{"formula": "CsAgO", "sg": "I4/mmm, No. 139", "xc": "SevenNet-l3i5 (machine-learned potential)", "bulk modulus B [GPa]": 23}
{"formula": "ordered Al0.75Ga0.25Sb", "sg": "P-43m, No. 215", "xc": "DFT (r2SCAN)", "bulk modulus B [GPa]": 56}